DFT results

| Formula | Space group | Method | Formation enthalpy [eV/atom] |
|---|---|---|---|
| MgZr2Cu | P4mm | PET-MAD-S 1.6 (machine-learned potential) | -0.05 |